Simulation summary

Formula	Case	Theory	Remark	Result
CH2CCHCCH adsorbed on Si-terminated PtSi(011) (axes b < a < c)	-	rev-vdW-DF2	this method missed its lab check	energy of adsorption (negative = exothermic) -3.32 eV; formation energy (reference species: CH4(g), H2(g)) 6.05 eV
amorphous In-Ga-Zn oxide (In:Ga:Zn = 1:1:4)	Zn atom (bonded to 4 O; 3.08 Å from the defect) at interstitial H (charge -1; as H on metal; nearest metals Zn at 1.7 Å, In at 2.0 Å, Zn at 2.4 Å, Zn at 3.1 Å and Ga at 3.3 Å)	DFT-r2SCAN	not checked against measurements; a learned potential made the glass; usually not the lowest form at this charge; without the cell's charged background, about 0.2 eV higher per unit of positive charge; with the core hole its sign may differ	initial-state chemical shift of the Zn 1s binding energy from its mean in the defect-free film -0.11 eV; initial-state contribution to the Zn 1s binding energy shift, referenced to the same atom with no defect present -0.07 eV
a-InGaZnO (In:Ga:Zn = 2:1:1)	In atom (bonded to 6 O; 3.64 Å from the defect) at an O vacancy holding one H (charge -1; as H on metal; the missing O was bonded to 1 In and 2 Ga; nearest metals Ga at 1.8 Å, In at 2.1 Å, Ga at 2.7 Å, In at 3.2 Å and Zn at 3.3 Å)	HSE06 on r²SCAN geometries	such values missed their lab check, which had only other elements; a learned potential made the glass; it may ionize in a larger cell; metals trap two of the electrons, and in HSE06 such forms are almost never as stable as charge +1; includes a lasting rearrangement of the glass	¹¹⁵In NMR quadrupolar coupling parameter C_Q 85 MHz
polar orthorhombic (Pca21) Hf0.5Zr0.5O2 with S on 3.12% of the anion sites	unstressed, one Hf16Zr16O62S2 SQS, uniform polarization inversion, polar → tetragonal → reversed polar	DFT-r2SCAN	not checked against measurements; the tetragonal structure is distorted	polarisation switching barrier 76.3 meV per formula unit; energy difference between the reversed and initial states at fixed dopant positions 1.3 meV per formula unit; spontaneous polarization Ps (half the switched charge along c) 57.9 μC/cm²
diamond cubic Si	B_{Si}–V_{Si}, lowest-energy configuration for each charge state	DFT-HSE06	it may have changed its form; a charge isn't stable at this strain	E_f(ε) − E_f(0) for charge state q = +1 with EF at the VBM, biaxial strain ε = -2% in the (001) plane, most favorable orientation -380 meV
unsupported 5-cation-layer ZrO2 (010) slab cleaved from the centrosymmetric orthorhombic Pbcn phase	indices in the a, b, c = 5.0, 5.6, 5.2 Å setting, adsorbate-free	one-shot HSE06 on r²SCAN+rVV10 orbitals and geometries	not checked against measurements; the Pbcn crystal isn't quite a minimum; it may have no barrier to the lower form; only metastable; the k-mesh can miss a band edge	χ (from bulk CBM, face with higher E_vac) -0.39 eV; electron affinity χ of the lower-E_vac face, referenced to the bulk conduction band minimum -0.42 eV
dissociation of adsorbed MoCl4 into adsorbed MoCl3 and Cl on Si-precovered Mo(110) (10.7 Si atoms per nm²)	supercell area of 1.12 nm²	harmonic transition-state theory on RPBE//rev-vdW-DF2	may be too fast, as any rise to the separated fragments isn't counted	log10 of the forward rate coefficient in s⁻¹ at 200 °C 12.8; log10 of the forward rate coefficient in s⁻¹ at 300 °C 12.8; log10 of the forward rate coefficient in s⁻¹ at 400 °C 12.8; reactive sticking coefficient at 300 °C (log10) 0.0
reaction chain-C6* → CCCCC* + C* on Si-terminated IrSi(011) (axes b < a < c)	chain-C6: a chain of bare carbon atoms	harmonic transition-state theory on RPBE//rev-vdW-DF2	-	log10 of the forward rate coefficient in s⁻¹ at 200 °C -11.0; log10 of the forward rate coefficient in s⁻¹ at 300 °C -6.9; log10 of the forward rate coefficient in s⁻¹ at 400 °C -4.0; log10 of the site-normalized backward rate constant in s⁻¹ at unit coverages, 300 °C 5.2